{"compound": "TaTlO4", "space_group": "P2/c", "method": "SevenNet-l3i5+D3(BJ) (machine-learned potential)", "V/N [Å^3/atom]": 13}
{"compound": "SnNiIr2", "space_group": "P4/mmm", "method": "HISS", "wavenumber of the lowest-lying optical phonon at the Brillouin zone centre (negative if imaginary) [cm⁻¹]": 112.8}
{"compound": "SbGaO3", "space_group": "P4mm", "method": "MACE-MPA-0+D3(BJ) (machine-learned potential)", "V/N [Å^3/atom]": 13}
{"compound": "Cu2NiSnO4", "space_group": "P2/m", "system": "spins 90° spiral", "method": "HSEsol", "net spin moment [Bohr magnetons per atom]": 0.0}